## K₂BaW₂O₈ (space group R3̄m, no. 166)
WC results
mean electron mass: 0.49 m_e

## Ba₂LaNbO₆ (space group R3̄, no. 148), -0.8% biaxial strain in the (0001) plane
hybrid DFT (HSE06) results
computed band gap: 4.70 eV

## Ag₃NbS₂TeSe (space group Cm, no. 8)
DFT (PBEsol) results
lowest optical phonon at the zone centre (negative if imaginary): 44.56 cm⁻¹
mean electronic relative permittivity: 6.294
long-wavelength refractive index (mean over directions): 2.509

## Al₃PAs₂ (space group P3m1, no. 156), -1% uniaxial strain along [1-100]
DFT (r2SCAN) results
lattice constant a: 3.939 Å
lattice constant c: 9.729 Å
density: 3.304 g/cm³
mean distance to the nearest neighbour: 2.405 Å
shortest distance from As to its first shell of neighbours: 2.430 Å
longest distance from As to its first shell of neighbours: 2.456 Å

## Sr₂LaRuO₆ (space group P1̄, no. 2)
DFT-LDA results
remark: not the ground state; doubtful: it includes the strain energy of another functional's geometry
energy of formation: -2.72 eV/atom

## InAg₃ (space group Pmmm, no. 47)
optB88-vdW results
density of states within about 0.2 eV of the Fermi level: 0.304 states/eV per atom
mean Fermi velocity: 11.18 10⁵ m/s

## ordered Mo₀.₇₅W₀.₂₅C (space group Cm, no. 8)
DFT (r2SCAN) results
density of states within about 0.4 eV of the Fermi level: 0.464 states/eV per atom
shear modulus (Hill average): 82.79 GPa
Young's modulus (Hill average): 216.5 GPa
highest zone-centre vibration of the computed cell: 650.5 cm⁻¹
energy of mixing from WC and MoC in the Cmcm structure: -4.487 meV/atom
Poisson's ratio (Hill average): 0.308

## Ga₂AlPSb₂ (space group P3m1, no. 156)
hybrid DFT (HSE06) results
remark: doubtful: it includes the strain energy of another functional's geometry
energy of formation: -0.27 eV/atom